optB88-vdW gives Ag substituting for Pb (site 2 of 2) in Pb3CdTe4 in Cmmm (1 in 12) (remark: doubtful: it includes the strain energy of another functional's geometry) a substitution energy of 1.46 eV. vdW-DF-cx predicts that Sn3SiGe4 in Amm2, #38 has a density of states within about 0.4 eV of the Fermi level of 0.110 states/eV per atom.